First-principles data

At the r2SCAN level, Y$_{5}$Ag$_{2}$Bi (I4/mcm, No. 140) shows an optical reflectivity R at 450 nm of 36 %, an optical reflectivity R at 550 nm of 43 %, an optical reflectivity R at 633 nm of 51 % and an optical reflectivity R at 650 nm of 52 %.

According to r2SCAN, HfNi4Zn8 (I4/mmm) has an optical reflectivity R at 450 nm of 54 %, an optical reflectivity R at 550 nm of 57 %, an optical reflectivity R at 633 nm of 55 % and an optical reflectivity R at 650 nm of 55 %.

At the r2SCAN level, La$_{2}$MgAg$_{3}$Zn$_{4}$ (P$\bar{4}$m2, No. 115) shows an optical reflectivity R at 450 nm of 51 %, an optical reflectivity R at 550 nm of 63 %, an optical reflectivity R at 633 nm of 62 % and an optical reflectivity R at 650 nm of 62 %.

At the r2SCAN+rVV10 level, La$_{3}$P$_{2}$Te (Immm, No. 71) shows an optical reflectivity R at 450 nm of 30 %, an optical reflectivity R at 550 nm of 31 %, an optical reflectivity R at 633 nm of 29 % and an optical reflectivity R at 650 nm of 28 %.

According to r2SCAN, YZn$_{5}$ (P6/mmm, No. 191) has an optical reflectivity R at 450 nm of 54 %, an optical reflectivity R at 550 nm of 55 %, an optical reflectivity R at 633 nm of 54 % and an optical reflectivity R at 650 nm of 54 %.

At the r2SCAN level, WCo$_{3}$ (I4/mmm, No. 139) shows an optical reflectivity R at 450 nm of 62 %, an optical reflectivity R at 550 nm of 57 %, an optical reflectivity R at 633 nm of 58 % and an optical reflectivity R at 650 nm of 58 %.

At the r2SCAN+rVV10 level, AgPtSe$_{4}$ (Imma, No. 74) shows an optical reflectivity R at 450 nm of 40 %, an optical reflectivity R at 550 nm of 46 %, an optical reflectivity R at 633 nm of 44 % and an optical reflectivity R at 650 nm of 43 %.

At the r2SCAN level, HfTi$_{2}$Mo (Immm, No. 71) shows an optical reflectivity R at 450 nm of 54 %, an optical reflectivity R at 550 nm of 55 %, an optical reflectivity R at 633 nm of 52 % and an optical reflectivity R at 650 nm of 53 %.

At the r2SCAN level, La2GaAl (Amm2) shows an optical reflectivity R at 450 nm of 59 %, an optical reflectivity R at 550 nm of 57 %, an optical reflectivity R at 633 nm of 53 % and an optical reflectivity R at 650 nm of 52 %.

At the r2SCAN level, CaMgAu (P$\bar{6}$2m, No. 189) shows an optical reflectivity R at 450 nm of 65 %, an optical reflectivity R at 550 nm of 72 %, an optical reflectivity R at 633 nm of 71 % and an optical reflectivity R at 650 nm of 71 %.

At the r2SCAN level, Ba$_{2}$Cu$_{4}$SnSb$_{3}$ (P$\bar{4}$m2, No. 115) shows an optical reflectivity R at 450 nm of 45 %, an optical reflectivity R at 550 nm of 39 %, an optical reflectivity R at 633 nm of 36 % and an optical reflectivity R at 650 nm of 36 %.

At the r2SCAN level, Y$_{5}$Sn$_{2}$Ge$_{2}$ (Cmce, No. 64) shows an optical reflectivity R at 450 nm of 38 %, an optical reflectivity R at 550 nm of 42 %, an optical reflectivity R at 633 nm of 45 % and an optical reflectivity R at 650 nm of 45 %.

According to r2SCAN, ordered BaMg$_{0.5}$Zn$_{2.5}$ (P1, No. 1) has an optical reflectivity R at 450 nm of 56 %, an optical reflectivity R at 550 nm of 58 %, an optical reflectivity R at 633 nm of 61 % and an optical reflectivity R at 650 nm of 61 %.

At the r2SCAN level, Zn3Ga3Sn (P63/mmc) shows an optical reflectivity R at 450 nm of 86 %, an optical reflectivity R at 550 nm of 85 %, an optical reflectivity R at 633 nm of 86 % and an optical reflectivity R at 650 nm of 85 %.

At the r2SCAN level, ScMgRh$_{2}$ (P4/mmm, No. 123) shows an optical reflectivity R at 450 nm of 50 %, an optical reflectivity R at 550 nm of 54 %, an optical reflectivity R at 633 nm of 53 % and an optical reflectivity R at 650 nm of 52 %.

According to r2SCAN, LiPt (P$\bar{6}$m2, No. 187) has an optical reflectivity R at 450 nm of 53 %, an optical reflectivity R at 550 nm of 58 %, an optical reflectivity R at 633 nm of 60 % and an optical reflectivity R at 650 nm of 60 %.

At the r2SCAN level, Mg$_{5}$Ag$_{3}$In (P6$_{3}$/mcm, No. 193) shows an optical reflectivity R at 450 nm of 81 %, an optical reflectivity R at 550 nm of 81 %, an optical reflectivity R at 633 nm of 83 % and an optical reflectivity R at 650 nm of 83 %.

According to r2SCAN, FeRhIr (P3m1, No. 156) has an optical reflectivity R at 450 nm of 69 %, an optical reflectivity R at 550 nm of 70 %, an optical reflectivity R at 633 nm of 72 % and an optical reflectivity R at 650 nm of 72 %.

According to r2SCAN+rVV10, SnIrS$_{3}$ (P2$_{1}$/m, No. 11) has an optical reflectivity R at 450 nm of 37 %, an optical reflectivity R at 550 nm of 40 %, an optical reflectivity R at 633 nm of 45 % and an optical reflectivity R at 650 nm of 45 %.

At the r2SCAN level, LaScPt (P4/nmm, No. 129) shows an optical reflectivity R at 450 nm of 38 %, an optical reflectivity R at 550 nm of 59 %, an optical reflectivity R at 633 nm of 58 % and an optical reflectivity R at 650 nm of 58 %.

At the r2SCAN level, Zr4IrC2 (Cmcm) shows an optical reflectivity R at 450 nm of 42 %, an optical reflectivity R at 550 nm of 46 %, an optical reflectivity R at 633 nm of 50 % and an optical reflectivity R at 650 nm of 51 %.

According to r2SCAN, Zn2Sb (C2/m) has an optical reflectivity R at 450 nm of 69 %, an optical reflectivity R at 550 nm of 69 %, an optical reflectivity R at 633 nm of 70 % and an optical reflectivity R at 650 nm of 69 %.

At the r2SCAN level, Sr$_{3}$Ag$_{4}$Zn$_{2}$ (C2/m, No. 12) shows an optical reflectivity R at 450 nm of 69 %, an optical reflectivity R at 550 nm of 66 %, an optical reflectivity R at 633 nm of 63 % and an optical reflectivity R at 650 nm of 63 %.

According to r2SCAN, GdRu$_{2}$P$_{2}$ (I4/mmm, No. 139) has an optical reflectivity R at 450 nm of 43 %, an optical reflectivity R at 550 nm of 46 %, an optical reflectivity R at 633 nm of 48 % and an optical reflectivity R at 650 nm of 48 %.